Calculated properties

A missing selenium atom (V_Se) in NbCu2AgSe4 in P-42m was studied in r2SCAN+rVV10 with HSE06 band edges, where its transition level above valence band (+1/0) equals 0.31 eV, its transition level below conduction band (+1/0) equals 1.71 eV, its transition level above valence band (0/-1) equals 1.75 eV and its transition level below conduction band (0/-1) equals 0.27 eV.
A native phosphorus interstitial (P_i) in AlSr3P3 in Cmce was studied in r2SCAN+rVV10 with HSE06 band edges, where its unpaired electrons (charge +3) equals 0.00, its unpaired electrons (charge +2) equals 1, its unpaired electrons (charge +1) equals 0.00, its unpaired electrons (charge 0) equals 1 and its unpaired electrons (charge -1) equals 0.00.
A sulfur antisite on the selenium site (S_Se) in Ag2B2SeS3 in C2 was studied in r2SCAN with HSE06 band edges (remark: further charges may be stable; Its formation energy is below zero at every Fermi level, so either the crystal takes up this defect in bulk, or a competing phase that would limit it isn't listed), where its transition level above valence band (0/-2) equals 2.37 eV and its transition level below conduction band (0/-2) equals 0.37 eV.
Fluorine incorporated on the selenium sublattice (F_Se) in ullmannite-type IrSbSe (optimal growth conditions for forming the defect) was studied in r2SCAN with HSE06 band edges (remark: further charges may be stable), where its formation energy with Fermi level in mid gap equals 1.90 eV.
A missing oxygen atom (V_O) in ZnCd2MgO4 in Imma (8i Wyckoff site with reduced coordinates (0.23, 0.25, 0.49)) was studied in r2SCAN with HSE06 band edges (remark: further charges may be stable), where its zero phonon line (hole capture at charge +1) equals 1.73 eV, its relaxation energy (hole capture at charge +1) equals 0.65 eV, its mean phonon energy (hole capture at charge +1) equals 43 meV, its lower bound on the Huang Rhys factor (hole capture at charge +1) equals 14.9, its classical barrier to nonradiative capture (hole capture at charge +1) equals 0.46 eV and its emission peak if radiative (hole capture at charge +1) equals 1.08 eV.
Within r2SCAN with HSE06 band edges, Mg on La's site in La3InO6 in Cmc21 (site 8b at 0.2 0.39 0.04, in the growth that favours it most) (remark: further charges may be stable) is found to have a formation energy with Fermi level in mid gap of 1.69 eV.
Within hybrid DFT (HSE06), silicon at a substitutional site next to aluminum at a substitutional site (Si_C–Al_C) in carbon (C) in Fd-3m is found to have a binding energy (positive if they attract) (Fermi level at the valence band's top) of 1.14 eV, a binding energy (positive if they attract) (Fermi level at mid-gap) of -3.16 eV, a binding energy (positive if they attract) (Fermi level at the conduction band's bottom) of -3.47 eV and a binding energy (positive if they attract) (between neutral defects) of -1.38 eV.
Within r2SCAN+rVV10, C4H14F2N2O10P2U2(0 0 1) in P-1 (terminated by H (out of NHF), with NF (out of NHF) and H beneath) is found to have an outer atoms move out from slab middle (H) of -0.10 Å.